Calculated properties

| compound | case | functional | remark | result |
|---|---|---|---|---|
| a-Ta2O5 (4.7 OH/nm²) | HfCl4 adsorbed on a full inhibitor layer of aniline (bound by aniline + OH* → C6H6N* + H2O; 3.9 per nm²), less one molecule per cell,, in-plane cell area 1.27 nm² | r2SCAN+rVV10 | one patch of a glass that a learned potential made; the slab has a lower form | minimum Hf(molecule)–O(surface) distance 2.27 Å; vertical distance of the precursor's Hf above the undisturbed layer's highest heavy atom -0.7 Å; net charge of the adsorbed molecule by Bader charge analysis -0.11 e |
| β-Si3N4(0001) surface with OH and NH densities of 6.0 and 6.0 nm⁻², respectively | tetraisopropoxohafnium adsorbed, in-plane cell area 1.50 nm² | r2SCAN+rVV10 | the slab has a lower form | minimum Hf(molecule)–O(surface) distance 2.34 Å; minimum O(molecule)–H(surface) distance 1.77 Å; adsorption-induced elongation of the molecule's longest-stretched Hf-O bond 6 %; net charge of the adsorbed molecule by Bader charge analysis 0.04 e |
| a-MoO3 with 4.1 OH/nm² (Mo native oxide model) | (cyclopentadienyl)trimethoxohafnium adsorbed, in-plane cell area 1.46 nm² | r2SCAN+rVV10 | includes a rearrangement of the surface; one patch of a glass that a learned potential made | minimum Hf(molecule)–O(surface) distance 2.20 Å; minimum O(molecule)–Mo(surface) distance 2.08 Å; adsorption-induced elongation of the molecule's longest-stretched Hf-O bond 13 %; net charge of the adsorbed molecule by Bader charge analysis 0.32 e |
| hydroxylated monoclinic ZrO2(-111), with 4.5 bridging OH per nm² | HfCl4 adsorbed, 1.33 nm² cell | r2SCAN+rVV10 | includes a rearrangement of the surface | minimum Hf(molecule)–O(surface) distance 2.09 Å; minimum Cl(molecule)–Zr(surface) distance 2.78 Å; minimum Cl(molecule)–H(surface) distance 2.09 Å; adsorption-induced elongation of the molecule's longest-stretched Hf-Cl bond 11 %; net charge of the adsorbed molecule by Bader charge analysis -0.18 e |